Computed values

## clean ruthenium (0001) surface, reaction HfCl4 → HfCl3* + Cl* at a full inhibitor layer of trichloro(propyl)silane (bound by Si(nPr)Cl3 → SiC3H7Cl* + 2 Cl*; 1.3 per nm²), less one molecule per cell,, supercell area of 1.57 nm²
optB88-vdW//r2SCAN+rVV10 results
remark: not checked against measurements; the inhibitors move aside, over an unknown barrier
reaction energy with the products still adsorbed, referenced to the separated reactants: -2.45 eV

## β-Si3N4(0001) substrate with reactive-site densities of 6.0 NH2/nm² and 6.0 NH/nm², reaction N-H* + N-SiCl3* → (N)2SiCl2* + HCl (later ligand exchange; following N-H* + SiCl4 → N-SiCl3* + HCl; the grafted Si is bonded to one NH of the surface), surface supercell of 1.50 nm²
RPBE//r2SCAN+rVV10 results
remark: not checked against measurements
net reaction energy to the desorbed, separated products: 1.27 eV
surface reaction energy excluding product desorption: 0.82 eV
energy needed to release the adsorbed product into the gas phase: 0.46 eV

## CH3OH* → CH3* + OH* on Mo(111)
optB88-vdW//rev-vdW-DF2 results
remark: not checked against measurements
ΔrE for separately adsorbed species: -1.53 eV

## amorphous SiO2 with 4.1 OH/nm², reaction O-H* + Mo(PhEt)2 → O-Mo(PhEt)(PhEt·H)* (Mo(PhEt)2 = bis(ethylbenzene)molybdenum) at a full inhibitor layer of acetic acid (bound by AcOH + OH* → C2H3O2* + H2O; 3.4 per nm²), less one molecule per cell,, supercell area of 1.45 nm²
r2SCAN+rVV10 results
remark: not checked against measurements; one patch of a glass that a learned potential made; the slab has a lower form
reaction energy with the products still adsorbed, referenced to the separated reactants: 0.68 eV

## O2_ad → 2 O_ad on Rh(111) with a preadsorbed Cl layer of 4.0 atoms nm⁻², A = 1.01 nm²
RPBE//rev-vdW-DF2 results
remark: not checked against measurements
ΔrE for separately adsorbed species: -2.04 eV

## the reaction AlH(CH3)Cl* → AlH(CH3)* + Cl* on Al-terminated θ-CuAl2(001)
optB88-vdW//rev-vdW-DF2 results
remark: this method puts whole depositions too far uphill
ΔrE for separately adsorbed species: 0.06 eV

## reaction AlH(Cp)* → AlH* + (Cp)* on Al/Co-terminated CoAl(110)
RPBE//rev-vdW-DF2 results
remark: this method puts whole depositions too far uphill
ΔrE for separately adsorbed species: 0.07 eV

## the reaction H2* → 2 H* on Al/Rh-terminated RhAl(110)
optB88-vdW//rev-vdW-DF2 results
remark: not checked against measurements
ΔrE for separately adsorbed species: -0.45 eV

## H-covered Ge(001)-2×1, with one Sn atom as the first atom's partner in its dimer, reaction H* + H* → H2(g) (recombinative desorption) at neighbouring atoms of two dimers in one row (Ge-H and Ge-H), 2.56 nm² cell
rev-vdW-DF2//r2SCAN+rVV10 results
remark: not checked against measurements
net reaction energy to the desorbed, separated products: 1.12 eV
surface reaction energy excluding product desorption: 1.06 eV
energy needed to release the adsorbed product into the gas phase: 0.06 eV

## COH* dissociation to CO* + H* on the IrAl(110) surface exposing both Al and Ir
optB88-vdW//rev-vdW-DF2 results
remark: not checked against measurements
ΔrE for separately adsorbed species: -1.57 eV

## amorphous Al2O3 with a surface F coverage of 7.2 nm⁻², etch step *AlF + HCl(g) → *AlF-Cl + H (on 1 O) (HCl splitting its H-Cl bond), at a site with one Al that starts bonded to F at 1.78, O at 1.80, O at 1.88, O at 1.88 and O at 1.88 Å, 1.11 nm² cell
r2SCAN+rVV10 results
remark: not checked against measurements; a surface atom is also pulled from its site; one patch of a glass that a learned potential made; one site of one small amorphous model; the surface is metastable, as it has a lower form
reaction energy ΔEr (product relative to isolated reactants): -1.15 eV

## amorphous TiO2 with 4.1 OH/nm², reaction OH* + BuSH → SBu* + H2O (BuSH = butanethiol), supercell area of 1.46 nm²
r2SCAN+rVV10 results
remark: not checked against measurements; one patch of a glass that a learned potential made
reaction energy with the products still adsorbed, referenced to the separated reactants: -0.81 eV
reaction energy including product desorption, relative to the separated reactants: -0.07 eV
energy cost of desorbing the volatile by-product: 0.74 eV